DFT-r2SCAN predicts that Cr replacing Ga in indium gallium zinc oxide InGaZnO4 (P2/m) (cation-ordered structure, lowest-energy configuration for each charge state) (remark: the supercell may bias an open shell's anisotropy; not checked against measurements) has a lowest principal elastic dipole moment at charge +2 and E_F = E_v (positive sign: defect expands the lattice) of -0.8 eV, a middle eigenvalue of the elastic dipole tensor, charge state +2, E_F at the valence band maximum (positive for lattice expansion) of 3.5 eV and a largest principal value of the elastic dipole tensor in charge state +2 with the Fermi level at the VBM (positive for lattice expansion) of 10.2 eV.
RPBE ΔSCF on r2SCAN+rVV10 geometries gives an O atom (in OH; bonded to H, and to Si of the surface) of reacted acetic acid (split into C2H3O (on Co and Si) and OH (on Si)) on bare CoSi2(111), ending in a Si-Co-Si trilayer (coverage 0.91 per nm²) (remark: its lab check passed, but had no case like this; other products may be lower) an E_B(O 1s) (E_F = 0, calibrated to one experimental line) of 531.21 eV.
B2GP-PLYP-D3(BJ)//ωB97X-D3(BJ) predicts that electron-impact dissociative attachment of RuCl3Br gas forming RuCl2Br and Cl⁻ (remark: not checked against measurements; a ground state's spin is unsure) has a thermochemical reaction threshold ΔE(0 K) of -0.86 eV.
ωB97X-D3(BJ) predicts that an intermediate of the gas-phase ligand exchange GaF3 + Al(CH3)2Cl → GaClF2 + Al(CH3)2F (singlet, with both the old and the new bonds) has an interatomic distance R(Ga-F) for the bond cleaved during the reaction of 1.91 Å, a MBO(Ga–F) for the bond broken during the reaction of 0.52, an interatomic distance R(Al-Cl) for the bond cleaved during the reaction of 2.39 Å, a MBO(Al–Cl) for the bond broken during the reaction of 0.53, a Ga–Cl distance (bond formed in the reaction) of 2.24 Å and a Mayer bond order of the new Ga–Cl bond made by the reaction of 0.72.
ωB97M-V//ωB97X-D3(BJ) predicts that gaseous SiCl(OMe2) (name: chloro(dimethyl ether)silicon) (remark: not checked against measurements) has an AIE of 5.70 eV.
a collision-limit estimate on r2SCAN-D4//PBE0-D3(BJ) predicts that the gas-phase reaction GeMe2(OH)2 → GeMe2(OH) + OH (remark: not checked against measurements) has a log₁₀ of the upper-bound high-pressure-limit rate coefficient in s⁻¹ at 200 °C of -29.2, a log₁₀ of the upper-bound high-pressure-limit rate coefficient in s⁻¹ at 300 °C of -20.9 and a log₁₀ of the upper-bound high-pressure-limit rate coefficient in s⁻¹ at 400 °C of -15.1.
DFT-r2SCAN predicts that O at the Σ17 (410)[001] symmetric tilt grain boundary in fcc Cu (interstitial, 1.26 solute atoms/nm²) has a d_min(O-Cu) of 1.94 Å, a Bader charge of the O solute of -1.16 e and a change in grain boundary normal expansion with respect to the clean boundary of 0.09 Å.
DFT-r2SCAN predicts that a H interstitial adjacent to Ge replacing Ga in wurtzite GaN (μ_tot(q = +2) = 0 μB, μ_tot(q = +1) = 1 μB, q = +2 in a metastable atomic configuration) (remark: one charge is never the lowest (negative U); the pair isn't bound at some charges; this method missed its lab check) has a (+1/+2) level relative to the valence band maximum of 1.62 eV and a (+1/+2) level's depth below the conduction band minimum of 0.75 eV.
r2SCAN+rVV10 predicts that O-deficient, Y-doped monoclinic HfO2 (P21/c), 12.5% of cation sites holding Y and 3.12% of O sites empty for charge neutrality (zero external stress, random alloy modelled by one Hf28Y4O62 SQS) (remark: not checked against measurements) has a VRH bulk modulus of 192 GPa and a G_H of 93 GPa.
r2SCAN with half a core hole predicts that an O atom (neighbours In at 2.04 Å (which has 5 O), In at 2.07 Å (6 O), In at 2.14 Å (6 O), In at 2.45 Å (7 O)) in non-crystalline In–Ga–Zn oxide with [In]:[Ga]:[Zn] = 10:1:1 (quenched sample #4, defects: none, rearranged to lower energy, broadening: 1 eV, energy calibration: measured ZnO peak) (remark: not checked against measurements; a learned potential made the glass) has an O K-edge absorption cross section at the 1st of 3 peaks of 1.14 Mb, an absolute height of the 2nd of 3 peaks in the oxygen K-edge absorption spectrum of 0.96 Mb and an O K-edge absorption cross section at the 3rd of 3 peaks of 0.42 Mb.
PBEsol on HSE06 geometries predicts that a F interstitial adjacent to Al replacing Si in α-quartz SiO2 (charge +1, spin 1/2, about C1 symmetry, nucleus: Si with 4 O at 1.59 to 1.66 Å, 1.66 Å from the atom with the most spin) (remark: a lower, rearranged state exists; HSE06, which gave the structure, may spread the hole too far) has a spin-up minus spin-down electron count in the atom's Voronoi cell of -0.007 electrons.
ωB97M-V/SMD//B3LYP-D4 with no outer waters predicts that the aqueous half-reaction [MoO2Cl2(H2O)2] + H⁺ + e⁻ ⇌ [MoOCl2(OH)(H2O)2] (remark: this method missed its lab check; the method's mean absolute error on like measurements is 0.49 V) has a standard reduction potential E° versus the standard hydrogen electrode of 0.52 V.
DFT-PBEsol gives Ta on Nb's site at the 1/2⟨111⟩ screw dislocation in Nb (Im-3m) (Burgers vector 1/2⟨111⟩, line along ⟨111⟩, one defect per 8.5 Å of line) a Ta nearest-neighbour distance at the dislocation core of 2.77 Å, a Löwdin atomic charge of Ta at the dislocation core of 0.09 e, a distance from the dislocation core center to the most stable site of 6.0 Å and a ΔV/V (Voronoi) of its most favorable site in the clean core of 0.3 %.
DFT (LDA) gives gadolinium- and scandium-doped Pca2_1 ZrO2 with the two dopants on 6.25% and 6.25% of the cation sites respectively and 3.12% of the O sites vacant for charge compensation (at zero stress, single quasirandom Zr28Gd2Sc2O62 supercell without domain walls, tensor axes: 1 long axis, 3 along P (P = 0 in fluorite)) (remark: not checked against measurements; a more distorted form of the stress-free polar phase is lower) a piezoelectric modulus d33 of -3.5 pm/V, a piezoelectric modulus d31 of 6.3 pm/V, a piezoelectric modulus d32 of -5.5 pm/V, a piezoelectric modulus d15 of 2.1 pm/V, a piezoelectric modulus d24 of 14.0 pm/V and a substrate-clamped piezoelectric response d33,f along c of -3.25 pm/V.
HSE06 ΔSCF predicts that a Ga atom (bonded to 4 O at 1.79 to 1.95 Å; 6.1 Å from the defect's centre; 1.1 Å into the amorphous In3GaZn2O8 from the interface) at an O vacancy with added H (charge +3; 0.3 Å into the amorphous HfO2 from the interface) in a stack of amorphous HfO2 on amorphous In3GaZn2O8 (remark: atoms' shifts narrowly missed their lab check; one small model of the interface; includes a wider rearrangement of the stack; atoms move off their sites; the passivant doesn't stay bonded at the defect) has a defect-induced shift in the Ga 2p binding energy of the same atom of 0.59 eV.
r2SCAN ΔSCF on r2SCAN+rVV10 geometries gives a C atom (in a molecule with no bond to the surface; bonded to 3 H and Si; C-Si 1.86 Å; one of 2 alike) of intact adsorbed SiMe3Cl on a-Al2O3 functionalized with OH at 7.2 groups/nm² (adsorbed at an areal density of 0.90/nm²) (remark: not checked against measurements; one small patch, and a learned potential made the glass; the surface is metastable, as it has a lower form; at best metastable, as a reacted form is lower) a C 1s core-electron binding energy shift (ΔCEBE) from the C site with 3 H and one Si as bonded neighbours in an isolated SiMe3Cl molecule of -0.89 eV, an initial-state part of the C 1s shift (relative to C bonded to 3 H and Si in gaseous SiMe3Cl) of -0.02 eV and a final-state (screening) part of the C 1s shift (relative to C bonded to 3 H and Si in gaseous SiMe3Cl) of -0.87 eV.
DFT-r2SCAN predicts that interstitial N at the coincidence interface of tetragonal MoSi2(110) with N-terminated TiN(111) (solute coverage 1 atom per 0.71 nm², 4:9 coincidence cell, 0.1° rotation, TiN strained 0.9% and 0.6%) (remark: not checked against measurements; an idealized interface, with no sites tried inside the TiN) has a segregation energy at the most stable site, relative to an interstitial site in bulk MoSi2 (negative = favourable) of -3.43 eV.
r2SCAN+rVV10 predicts that a 5-atom Au cluster on bare ZrN(100) (lowest form found, unreacted with the surface) (remark: this method missed its lab check; a larger cell may hold a lower, longer shape; the program warned about an electronic state) has a dissociation energy for loss of one atom as an isolated adatom of -0.02 eV.
harmonic transition-state theory on r2SCAN+rVV10//rev-vdW-DF2 predicts that ring-opening of surface-bound cyclo[CCHCHCHCH] into CHCHCHCHC* on the aluminum/iridium-terminated (110) facet of IrAl (remark: the same calculation in rev-vdW-DF2 missed its lab check on barriers) has a log10(k_1/s⁻¹), forward step, T = 200 °C of 5.0, a log10(k_1/s⁻¹), forward step, T = 300 °C of 6.4, a log10(k_1/s⁻¹), forward step, T = 400 °C of 7.3 and a base-10 logarithm of the reverse reaction rate constant in s⁻¹ at 300 °C of 7.8.
r2SCAN with HSE06 band edges + a polaron self-interaction correction gives Ag replacing Zn in wurtzite ZnO (P63mc) (Δμ_i = 0 for all elements, relative to the elemental phases) (remark: not checked against measurements) a formation energy with the Fermi level at midgap of 4.28 eV and a most stable charge state with the Fermi level at midgap of 0.00 e.
DFT-r2SCAN gives a Zn atom (bonded to 4 O; 2.63 Å from the defect) at interstitial H (charge -1; as H on metal; nearest metals Zn at 1.7 Å, Zn at 1.8 Å, Zn at 2.4 Å, Zn at 2.6 Å and Zn at 2.6 Å) in non-crystalline In–Ga–Zn oxide with [In]:[Ga]:[Zn] = 1:1:4 (remark: such values missed their lab check; a learned potential made the glass; usually not the lowest form at this charge) a nuclear quadrupole coupling constant C_Q of ⁶⁷Zn of -15.0 MHz and an EFG asymmetry parameter η of 0.44.
HSE06+rVV10 on r2SCAN+rVV10 geometries predicts that single palladium atom on free-standing monolayer 1H-MoS2 with O in place of both S atoms of one column (remark: the same calculation in r2SCAN+rVV10 missed its lab check; a site away from the opening is lower) has an adsorption energy at the most stable site, relative to the isolated atom (positive = bound) of 1.90 eV and an energy at the most stable site relative to an adatom on the pristine sheet of 0.25 eV.
DFT-r2SCAN predicts that In replacing Li in ferroelectric NbLiO3 (R3c) has a no. of unpaired e⁻ (charge +2) of 0.0 and a no. of unpaired e⁻ (charge +1) of 1.
DD-PBE0 gives H interstitial in amorphous In-Zn-O (In:Zn = 1:1) (per-site values, averaged) (remark: a learned potential made the glass; not checked against measurements; only 6 of 28 sites gave a value; in r2SCAN it would probably ionise first at some sites; a larger cell would probably lower r2SCAN's barrier at most sites) a smallest single-jump barrier for metal-bonded H to form a hydroxyl group, charge state -1 of 0.90 eV.
CCSD(T)//ωB97X-D3(BJ) gives the gas-phase ion-pair formation e⁻ + RuF(OH) → RuF⁺ + OH⁻ + e⁻ (remark: not checked against measurements) a thermochemical reaction threshold ΔE(0 K) of 10.62 eV.
DFT-r2SCAN gives an In atom (neighbours O at 2.11, 2.12, 2.16, 2.22 and 2.29 Å; nearest metal In at 3.28 Å; 5.09 Å from the defect) at an O vacancy (charge +1; the missing O was bonded to 2 In and 1 Ga; nearest metals Ga at 1.9 Å, In at 2.7 Å, Ga at 3.0 Å, Ga at 3.2 Å and In at 3.2 Å) in amorphous In-Ga mixed oxide with a molar In-to-Ga ratio of 1:2 (remark: a learned potential made the glass; it may ionize in a larger cell; this form is never the stable one in HSE06) an integrated s spin density within the atom's PAW sphere of 0.007 electrons, a p-orbital spin population in the atom's PAW sphere of 0.001 electrons and a n_d↑ − n_d↓ in the atom's PAW sphere of 0.000 electrons.
HSE06+D3(BJ)//r2SCAN+rVV10 predicts that Mo_4 cluster on the clean MgO(100) surface (minimum-energy configuration found, non-reacted with the surface) (remark: the same calculation in r2SCAN+rVV10 missed its lab check; the program warned about an electronic state) has an E_b = [n E_adatom/slab − E_cluster/slab − (n − 1) E_slab]/n of 2.02 eV, a cohesive energy per atom of the adsorbed cluster, including its bonding to the surface, vs. free atoms (positive = bound) of 2.87 eV and a fragmentation energy, N → 2 + 2 atoms, both fragments adsorbed of 2.64 eV.
B3LYP-D4/C-PCM predicts that the second intermediate in the aqueous cleavage of the Si-N bond of Si(NHSiH3)3-NH2 (a cluster model of silicon nitride) by HF with H3O⁺ (3 further explicit waters, etchant at 1 mol/L, its parts already together, associative path; at this point: adduct) has a silicon–nitrogen separation along the bond to the leaving group of 1.971 Å, a d(Si–F) of the new bond of 1.733 Å and a ∠(new bond, bond to LG) of 177 deg.
rev-vdW-DF2 on r2SCAN+rVV10 geometries gives Sn on free-standing 1L h-BN with a V_B whose 3 under-coordinated rim atoms are replaced by O (remark: the same calculation in r2SCAN+rVV10 missed its lab check) an adsorption energy at the most stable site, relative to the isolated atom (positive = bound) of 0.55 eV, a transition-state energy for penetration relative to the free atom of 4.06 eV, an energy at the most stable site relative to an adatom on the pristine sheet of -0.03 eV and a relative energy of the pass-through transition state (zero: adatom on pristine sheet) of 4.58 eV.
RPBE//rev-vdW-DF2 predicts that Al3Ta(110)-Al surface carrying an atomic O adlayer (1.4 nm² surface supercell) (remark: not checked against measurements; lies above a mixture of thinner and denser layers in rev-vdW-DF2) has an adlayer formation energy per adsorbate at 4.3/nm², with gas-phase O2 as the reference state of -3.54 eV, an adlayer formation energy per adsorbate at 8.6/nm², with gas-phase O2 as the reference state of -3.50 eV and an adlayer formation energy per adsorbate at 10.8/nm², with gas-phase O2 as the reference state of -3.51 eV.
harmonic transition-state theory on optB88-vdW//rev-vdW-DF2 predicts that the reaction CHCHCCHCHC* + O* → CCHCHCCHC* + OH* on Ru(10-11) (remark: the same calculation in rev-vdW-DF2 missed its lab check on barriers) has a log10 of the forward rate constant in s⁻¹ at 200 °C, per site at unit coverages of -1.6, a log10 of the forward rate constant in s⁻¹ at 300 °C, per site at unit coverages of 0.9, a log10 of the forward rate constant in s⁻¹ at 400 °C, per site at unit coverages of 2.8 and a 300 °C reverse rate constant per site at unit coverages, log10(k/s⁻¹) of 1.6.
rev-vdW-DF2 gives the band of the N-H stretch of hydrogen-bonded NH2 bonded to Al (one mode per cell) at the reacting site after the step N-H* + HfCl4 → N-HfCl3* + HCl on AlN(10-10) surface with each top-layer Al capped by one NH2 and each top-layer N by one H (0.9 nm² supercell) (remark: the product may have lower forms) a harmonic vibrational frequency of 3240 cm^-1.